We ran HSE06-D3(BJ)//r2SCAN+rVV10 on an inhibitor layer of FC6H4NH2 (bound by FC6H4NH2 + OH* → C6H5NF* + H2O) on a-HfO₂ with an OH site density of 6.7 sites/nm² (1.19 nm² cell) (remark: r2SCAN+rVV10 missed its lab check on layers' densities and losses; one patch of a glass that a learned potential made) and found that its reaction energy per added molecule (from 0 to 0.8 per nm²) is 0.04 eV.